DFT results

orthorhombic HoTcB2 (Pnma); a learned potential, at 300 K with vibrations, on a structure that the potential relaxed and DFT didn't; vibrationally corrected equilibrium volume at 300 K (machine learning interatomic potential): 12.51 A^3/atom
cubic TiPtZn2 (Fm-3m); r2SCAN+rVV10; volume per atom: 14.1 A^3/atom
CsCd4Sb2I3 (P-4m2); r2SCAN+rVV10; energy separation between the highest and second-highest valence bands at the VBM k-point: 0.03 eV; closest approach in energy of the next band to the lowest conduction band in the vicinity of the CBM: 0.74 eV; minimum energy spacing between the highest and second-highest valence bands near the band edge: 0.00 eV; absolute CBM offset between spin channels: 0.00 eV; absolute VBM offset between spin channels: 0.00 eV
orthorhombic Rb7CaLu6F27 (Immm); DFT (r2SCAN); crystal density: 4.50 g/cc; decomposition energy ΔE_d (compound minus competing phases): 48 meV atom⁻¹; cohesive energy of the solid: 5.27 eV/atom